Calculated properties

Calculations on Ba₂ZrSnO₆ [P4/mmm] with WC yield an atomic volume of 14.5 Å³ per atom.

With PBEsol, we obtain for GeBiSbTe₄ [C2/m] (-1% biaxial strain in the (010) plane) a theoretical VBM–CBM gap of 0.00 eV. Experiment gives unstrained GeBiSbTe4 (trigonal, R-3m) a band gap of 0.2 eV.

Calculations on HZO (HfZrO₄) [I4₁/a] with r2SCAN (remark: doubtful) yield a directional harmonic mean hole mass ⟨1/mh*⟩⁻¹ of 1.599 mₑ.

With EAM (force field), we obtain for FeNi2 [Cmmm] (+0.75% biaxial strain in the (100) plane) an atomic volume of 10.5 Å³ per atom.

Calculations on La₂RuAlO₆ [Fm-3m] with LAK yield a magnetization M of 0.10 Bohr magnetons per atom.

Calculations on BaPbHfZrO₆ [Pmmm] (+2% uniaxial strain along [010]) with PBE (remark: doubtful) yield an average electron effective mass of 0.69 mₑ.

Calculations on CdZnCl₄ [I-4] with PBEsol yield a heat of formation of -1.13 eV/atom.

Calculations on CrMoO₆ [P4mm] with PBE yield an atomic volume of 15.1 Å³ per atom.

With r2SCAN, we obtain for MgZn₄O₅ [Cm] (+1% biaxial strain in the (100) plane) an a-axis length of 10.69 Å, a b-axis length of 3.264 Å, a lattice parameter c of 7.972 Å, a mass per unit volume of 5.082 g/cc, a mean distance to the closest neighbouring atom of 1.974 Å and a shortest bond length from Mg to its first coordination sphere of 1.965 Å.

Calculations on Ru₂CoNiSi₈ [R-3m] with PBEsol yield a density of states within about 0.4 eV of the Fermi energy of 0.384 states/eV per atom.

With PET-OMat-S (machine-learned potential), we obtain for Ga₆AlN₃As₄ [R3m] a bulk elastic modulus of 78 GPa.

With PET-OMat-S (machine-learned potential), we obtain for In₃GaP₄ [P-43m] (-3% biaxial strain in the (001) plane) an atomic volume of 24.2 Å³ per atom.

With PET-OMat-S (machine-learned potential), we obtain for W₃MoO₁₂ [Pmm2] (+1.5% uniaxial strain along [001]) an atomic volume of 14.4 Å³ per atom.

Calculations on TaNbP₂ [Pmm2] (-3% biaxial strain in the (001) plane) with PBEsol yield an atomic volume of 15.1 Å³ per atom.

With PBEsol, we obtain for HfZr₅O₆ [P-6] a heat of formation of -2.82 eV/atom.

Calculations on Ca₂HfSnO₆ [Fm-3m] with PBE yield a directional harmonic mean hole mass ⟨1/mh*⟩⁻¹ of 1.265 mₑ.

With HSE06@PBE, we obtain for LiBiCl4 [C2/m] a theoretical VBM–CBM gap of 3.74 eV.

With rev-vdW-DF2, we obtain for Sc2BiO4Cl [P4/mmm] an atomic volume of 17.8 Å³ per atom.

With rev-vdW-DF2, we obtain for a 2D sheet of molybdenum(IV) sulfide (MoS₂) an average two-dimensional elastic modulus E2D of 128.7 N/m.

Calculations on a 2D sheet of GeBiSbSe₄ with GLLB-SC yield a theoretical minimum direct band gap of 0.669 eV.

Calculations on InGa3Se4 [P3m1] (+1.5% uniaxial strain along [11-20]) with GW (G0W0@PBE) yield a theoretical VBM–CBM gap of 1.15 eV.

Calculations on Ti₄Ge₃C [P-43m] with PBEsol yield a mass per unit volume of 4.335 g/cc, a mean distance to the closest neighbouring atom of 2.172 Å, an a-axis length of 5.445 Å and a mean first-shell distance ⟨R⟩ for the Ti site of 1.966 Å.

Calculations on Ti₂NbVS₈ [Pmmm] (+4.5% shear strain between [010] and [100]) with SevenNet-0 (machine-learned potential) yield an energy relative to the unstrained structure of 4.559 meV per atom and a shear stress τ of 1.658 GPa.

Calculations on ScBi₂FeO₆ [R3] (-1% biaxial strain in the (0001) plane) with PBE yield an a-axis length of 5.659 Å, a lattice parameter c of 14.50 Å, a mass per unit volume of 7.615 g/cc, a mean distance to the closest neighbouring atom of 2.068 Å, a shortest bond length from Fe to its first coordination sphere of 1.974 Å and a longest center-to-vertex distance in the Fe coordination polyhedron of 2.185 Å.

With HSE06, we obtain for 2H-YCuO2 [P63/mmc] a theoretical VBM–CBM gap of 4.06 eV. Measurements on YCuO2 (phase not stated) find an optical gap of 3.5 eV.

Calculations on a sheet of ZrS2 with LDA yield an ionization energy of 6.53 eV.

With PBE+D3(BJ), we obtain for CdHg3Br8 [P-42m] (+1% biaxial strain in the (001) plane) an a-axis length of 5.971 Å, a lattice parameter c of 11.21 Å, a mass per unit volume of 5.621 g/cc, a mean distance to the closest neighbouring atom of 2.655 Å, a shortest bond length from Br to its first coordination sphere of 2.635 Å and a longest center-to-vertex distance in the Br coordination polyhedron of 2.671 Å.

With PBEsol, we obtain for FePt₂Ni [P-6m2] a heat of formation of -0.08 eV/atom.

With MACE-MPA-0 (machine-learned potential), we obtain for Li₉Pb₄ [P6₃/mmc] a bulk elastic modulus of 24 GPa.

Calculations on MgIn₂N₂F₂ [F-43m] with r2SCAN yield a mass per unit volume of 5.231 g/cc, a mean distance to the closest neighbouring atom of 2.077 Å, an a-axis length of 9.332 Å and a mean bond length between the In site and its 3 nearest neighbours of 2.186 Å.

With SevenNet-0 (machine-learned potential), we obtain for LaMnCrIr2As12 [P-1] a wavenumber of the lowest-lying optical phonon at the Brillouin zone centre (negative if imaginary) of 42.30 cm⁻¹.

Calculations on BiMn₂SbO₆ [R3] with HSE06 yield a magnetization M of 0.80 Bohr magnetons per atom.